PBEsol run on (100)-oriented Sr4Au2N surface (I4/mmm), 7.6-Å-thick slab finished: mean NN distance = 2.685 Å, height difference between the highest and lowest nuclei in the film = 5.597 Å, minimum interatomic distance = 2.494 Å
r2SCAN run on MnCo4 (I4/m), (110) surface, 11.6 Å film finished: mean NN distance = 2.394 Å, height difference between the highest and lowest nuclei in the film = 10.61 Å, minimum interatomic distance = 2.295 Å
r2SCAN run on Ir8Ni3 (C2/m), (001) surface, 9.3 Å film finished: mean NN distance = 2.588 Å, height difference between the highest and lowest nuclei in the film = 8.186 Å, minimum interatomic distance = 2.531 Å
r2SCAN run on (010)-oriented Ga2AlNAs2 surface (Cm), 7.5-Å-thick slab finished: mean NN distance = 2.064 Å, height difference between the highest and lowest nuclei in the film = 6.403 Å, minimum interatomic distance = 1.790 Å
PBEsol run on (110)-oriented FeIrCo4 surface (Pmmm), 4.1-Å-thick slab (remark: not the ground state) finished: mean NN distance = 2.410 Å, height difference between the highest and lowest nuclei in the film = 2.038 Å, minimum interatomic distance = 2.391 Å
r2SCAN run on (010)-oriented RuRh2Pt6 surface (C2/m), 5.8-Å-thick slab finished: mean NN distance = 2.682 Å, height difference between the highest and lowest nuclei in the film = 3.802 Å, minimum interatomic distance = 2.656 Å
r2SCAN run on (110)-oriented RuCuAl3 surface (I4mm), 8.8-Å-thick slab finished: mean NN distance = 2.527 Å, height difference between the highest and lowest nuclei in the film = 6.844 Å, minimum interatomic distance = 2.457 Å
PBEsol run on (100)-oriented SrCoNiP2 surface (I-4m2), 7.6-Å-thick slab finished: mean NN distance = 2.339 Å, height difference between the highest and lowest nuclei in the film = 6.102 Å, minimum interatomic distance = 2.103 Å
r2SCAN run on (010)-oriented PdAu3In surface (Cmcm), 10.7-Å-thick slab finished: mean NN distance = 2.851 Å, height difference between the highest and lowest nuclei in the film = 8.496 Å, minimum interatomic distance = 2.851 Å
r2SCAN run on (010)-oriented Ru2CoNiGe4 surface (Cm), 7.5-Å-thick slab finished: mean NN distance = 2.360 Å, height difference between the highest and lowest nuclei in the film = 6.195 Å, minimum interatomic distance = 2.299 Å
HSE06 run on (110)-oriented chalcopyrite-ordered InGaAs2 surface, 10.4-Å-thick slab finished: mean NN distance = 2.495 Å, height difference between the highest and lowest nuclei in the film = 9.015 Å, minimum interatomic distance = 2.422 Å
r2SCAN run on YCu2Zn (Pnma), (100) surface, 10.2 Å film finished: mean NN distance = 2.542 Å, height difference between the highest and lowest nuclei in the film = 9.246 Å, minimum interatomic distance = 2.436 Å
PBEsol run on (10-10)-oriented W2Fe3Si surface (P63/mmc), 4.1-Å-thick slab finished: mean NN distance = 2.372 Å, height difference between the highest and lowest nuclei in the film = 2.763 Å, minimum interatomic distance = 2.298 Å
r2SCAN run on (110)-oriented IrRhZnAl surface (F-43m), 8.4-Å-thick slab finished: mean NN distance = 2.549 Å, height difference between the highest and lowest nuclei in the film = 6.660 Å, minimum interatomic distance = 2.513 Å
PBEsol run on PdNi2 (Immm), (100) surface, 5.2 Å film finished: mean NN distance = 2.445 Å, height difference between the highest and lowest nuclei in the film = 3.912 Å, minimum interatomic distance = 2.422 Å
r2SCAN run on (10-10)-oriented MnCuGa surface (P63/mmc), 10.6-Å-thick slab finished: mean NN distance = 2.501 Å, height difference between the highest and lowest nuclei in the film = 9.702 Å, minimum interatomic distance = 2.380 Å
PBEsol run on TaPt2, (001)-cut slab, thickness ≈ 10 Å, Ag substituted for the outermost Pt finished: mean NN distance = 2.667 Å, thickness d from the bottommost to the topmost atom = 7.375 Å, substituent–host NN distance in the slab = 2.812 Å
r2SCAN run on (100)-oriented CaAuIn surface (Pnma), 10.9-Å-thick slab finished: mean NN distance = 2.888 Å, height difference between the highest and lowest nuclei in the film = 10.12 Å, minimum interatomic distance = 2.744 Å
HSE06 run on (010)-oriented RbAu2PSe4 surface (I222), 12.0-Å-thick slab finished: mean NN distance = 2.458 Å, height difference between the highest and lowest nuclei in the film = 11.34 Å, minimum interatomic distance = 2.225 Å
r2SCAN run on HfZrCN (I-4m2), (100) surface, 11.5 Å film finished: mean NN distance = 2.217 Å, height difference between the highest and lowest nuclei in the film = 9.357 Å, minimum interatomic distance = 2.118 Å
r2SCAN run on (110)-oriented CsAgS3 surface (C2/c), 10.3-Å-thick slab finished: mean NN distance = 2.432 Å, height difference between the highest and lowest nuclei in the film = 10.45 Å, minimum interatomic distance = 2.077 Å
r2SCAN run on (110)-oriented Zr3CAs surface (Cmcm), 6.6-Å-thick slab finished: mean NN distance = 2.291 Å, height difference between the highest and lowest nuclei in the film = 5.559 Å, minimum interatomic distance = 2.090 Å
r2SCAN run on (100)-oriented Sn4PSe3 surface (I4/mmm), 5.8-Å-thick slab finished: mean NN distance = 2.695 Å, height difference between the highest and lowest nuclei in the film = 3.053 Å, minimum interatomic distance = 2.644 Å
PBEsol run on MnPt5Ni6 (Cmmm), (010) surface, 11.2 Å film finished: mean NN distance = 2.533 Å, height difference between the highest and lowest nuclei in the film = 9.392 Å, minimum interatomic distance = 2.477 Å
PBEsol run on (100)-oriented MnNiCu2 surface (I4/mmm), 5.3-Å-thick slab finished: mean NN distance = 2.459 Å, height difference between the highest and lowest nuclei in the film = 3.548 Å, minimum interatomic distance = 2.426 Å
r2SCAN+D3(BJ) run on HfSbSe4 (C2/m), free-standing 2D crystal, number of layers: 4 finished: mean NN distance = 2.690 Å, thickness d from the bottommost to the topmost atom = 21.73 Å, average spacing between adjacent layers = 6.185 Å
PBEsol run on (110)-oriented BaScAuTe3 surface (Cmcm), 12.5-Å-thick slab finished: mean NN distance = 2.823 Å, height difference between the highest and lowest nuclei in the film = 12.25 Å, minimum interatomic distance = 2.596 Å
HSE06+D3 run on In3Ga3SeTe5 (Cm), free-standing 2D crystal, layer count 1 finished: mean NN distance = 2.626 Å, thickness d from the bottommost to the topmost atom = 5.635 Å, lattice parameter a = 4.137 Å, lattice parameter b = 24.30 Å
r2SCAN run on (110)-oriented Y3RuNi2 surface (P4/mmm), 9.4-Å-thick slab finished: mean NN distance = 2.767 Å, height difference between the highest and lowest nuclei in the film = 7.293 Å, minimum interatomic distance = 2.693 Å
r2SCAN+D3(BJ) run on TaWO4 (Cm), free-standing 2D crystal, layer count 1 finished: mean NN distance = 2.037 Å, thickness d from the bottommost to the topmost atom = 2.385 Å, lattice parameter a = 2.884 Å, lattice parameter b = 5.013 Å
r2SCAN run on (11-20)-oriented MoSiC2 surface (R3m), 9.3-Å-thick slab finished: mean NN distance = 1.894 Å, height difference between the highest and lowest nuclei in the film = 8.034 Å, minimum interatomic distance = 1.801 Å
PBEsol run on (11-20)-oriented RbLiHgF6 surface (P312), 8.1-Å-thick slab finished: mean NN distance = 2.002 Å, height difference between the highest and lowest nuclei in the film = 7.682 Å, minimum interatomic distance = 1.794 Å